Calculated properties

An Al atom (bonded to 2 C and Cl, and to F of the surface) of intact adsorbed AlMe2Cl on AlN(0001) surface with three F atoms per four surface Al atoms (θ = 1.00 nm⁻²) was studied in PBEsol ΔSCF on r2SCAN+rVV10 geometries (remark: its lab check passed, but had no case like this; the slab has an unscreened polarization field; the slab's own field lowers the top's lines by roughly 0.55 eV against the substrate's; at best metastable, as a reacted form is lower; a bond of the surface opens), where its Al 2p3/2 core-level shift with respect to the substrate line equals 1.09 eV.
An Al atom (bonded to 3 Cl, and to O of the surface) of intact adsorbed AlCl3 on hydroxylated monoclinic HfO₂ (001) facet with 7.6 μ-OH groups per nm² (θ = 0.95 nm⁻²) was studied in r2SCAN ΔSCF on r2SCAN+rVV10 geometries (remark: not checked against measurements; at best metastable, as a reacted form is lower), where its ΔBE(Al 2p3/2) vs. gas-phase AlCl₃ (reference Al bonded to 3 Cl) equals -2.69 eV, its Al 2p3/2 initial-state shift vs. Al bound to 3 Cl in AlCl₃(g) equals -1.45 eV and its final-state term of ΔBE(Al 2p3/2) vs. gas-phase AlCl₃ (reference Al bonded to 3 Cl) equals -1.24 eV.
A surface Al atom (bonded to 5 O; 1.4 Å below the adsorbate-free surface's top heavy atom; one of 2 alike) beside reacted TaBr5 (turned into Br5HOTa (with OH from the slab, with no bond to the surface)) on α-Al₂O₃ (0001) (hydroxylated, bridging OH: 15.3 nm⁻²) (θ = 0.73 nm⁻²) was studied in HSE06 ΔSCF on r2SCAN+rVV10 geometries (remark: its lab check passed, but had no case like this; other products may be lower), where its Al 2p3/2 core-level shift with respect to the substrate line equals 0.45 eV.
Within HSE06 ΔSCF on r2SCAN+rVV10 geometries, an Al atom (in AlCl; bonded to Cl, and to 3 O of the surface) of the adsorbed product of the step O-H* + O-AlCl2* → (O)2AlCl* + HCl (earlier: AlCl3 monomer binds at O-H and loses Cl as HCl) on α-cristobalite SiO₂(101) slab with single (Q3) silanols at a coverage of 4.9 nm⁻² (θ = 0.61 nm⁻²) (remark: not checked against measurements; the product may have lower forms) is found to have a ΔBE(Al 2p3/2) vs. gas-phase AlCl₃ (reference Al bonded to 3 Cl) of -1.80 eV.
An Al atom (in AlCl2; bonded to 2 Cl, and to N and Ti of the surface) of the adsorbed product of the step AlCl3 → AlCl2* + Cl* on bare TiN(100) (coverage 0.86 per nm²) was studied in RPBE ΔSCF on r2SCAN+rVV10 geometries (remark: not checked against measurements; the product may have lower forms), where its Al 2p3/2 BE shift from Al with 3 bonded Cl neighbors in AlCl₃ vapor (WF of the adsorbate-free surface added) equals -6.30 eV.